DFT results

With r2SCAN shifted to the HSE06 gap, we obtain for Ag3(PO4)2 [P1, triclinic] a refractive index (589 nm, 13° from c) of 2.41, a principal refractive index at 589 nm (20° from a) of 2.98 and a refractive index n at 15° from [010] (λ = 589 nm) of 2.51.

Calculations on Rb3YbV2O8 [P-3m1] with DFT (r2SCAN) yield an electron DOS effective mass of 11 m_0, an electron effective density of states (Nc) at 300 K of 8.7e+20 cm^-3, an energy offset of the next same-spin conduction band of 2.50 eV, an exchange splitting between the conduction band minima of the two spin channels of 2.50 eV, a mh of 14 m_0 and a valence-band density-of-states effective mass of 13 m_0.

Calculations on MnTa2NbS8 [Pmm2, orthorhombic] with r2SCAN+rVV10 yield a zz component of the Mn electric-field-gradient tensor in its principal axis system of -3.08 ×10²¹ V/m², a Mn-site field-gradient asymmetry parameter of 0.04, an abs(CQ) for Mn of 24.6 MHz, a highest nuclear quadrupole resonance frequency of manganese of 7.36 MHz, a zz component of the Nb electric-field-gradient tensor in its principal axis system of -7.71 ×10²¹ V/m² and a Nb-site field-gradient asymmetry parameter of 0.69.

Calculations on CoRhGaAl [F-43m, cubic] with DFT (r2SCAN) (remark: metallic, and in good metals electrons carry most of the heat) yield a bulk modulus divided by modulus of rigidity of 2.17, a longitudinal wave velocity of 5.97 km/s, a S-wave velocity VS of 3.19 km/s, an average acoustic velocity of 3.57 km/s, a Debye temperature (ΘD) of 456 K and a κph,min of 1.3 W/mK.

Calculations on ZnIn14Sn [P4/mmm, tetragonal] with DFT (r2SCAN) yield an average net Bader charge per Zn atom of -0.09 e, an average net Bader charge per In atom of 0.02 e and an average net Bader charge per Sn atom of -0.16 e.

Calculations on CuZnSb2 [P-3m1, trigonal] with DFT (r2SCAN) yield a width of the energy range where the principal components of Re ε differ in sign of 0.00 eV and a mean ε2 over 800–2500 nm (interband only, no Drude term) of 41.

With hybrid DFT (HSE06), we obtain for Na2CdCl4 [Pbam, orthorhombic] a calculated minimum vertical gap between the valence and conduction bands of 5.15 eV and a calculated band-gap energy (incl. SOC) of 5.11 eV.

With DFT (r2SCAN), we obtain for Ni4Pt5 [P1, triclinic] an elastic constant C11 of 350 GPa, an elastic constant C12 of 151 GPa, an elastic constant C13 of 164 GPa, an elastic constant C22 of 363 GPa, an elastic constant C23 of 167 GPa and an elastic constant C33 of 328 GPa.

With DFT (r2SCAN), we obtain for YV2Co10 [Immm] a closest V–V contact distance of 2.23 Å, a closest Co–Co contact distance of 2.32 Å and a first-neighbor distance r(Y–Co) of 2.97 Å.

With r2SCAN shifted to the HSE06 gap, we obtain for Sr4Ta2O9 [Pbcn, orthorhombic] an a-axis refractive index at 589 nm of 1.93, a refractive index nb at 589 nm of 1.94 and a nc(589 nm) of 1.86.

With r2SCAN+SOC, we obtain for AgBi2SbS5 [Cmc2_1, orthorhombic] a valence-band spin splitting Δv of 7 meV, a conduction-electron spin splitting of 110 meV and a spin-splitting coefficient α for conduction electrons of 0.91 eV Å.

Calculations on PbScPuO6 [P-31c] with r2SCAN shifted to the HSE06 gap yield an index of refraction at 589 nm for light polarized perpendicular to the c-axis of 2.64 and a nc(589 nm) of 2.61.